Pt4Ag3Sn (I4/mmm, #139), +2.4% biaxial strain parallel to (110)
functional: r²SCAN
remark: doubtful: two programs disagree under PBEsol
refractive index n (λ = 193 nm): 1.444

Ga4AlP5 (I-4m2)
functional: HSE
remark: doubtful
refractive index n (λ = 193 nm): 2.092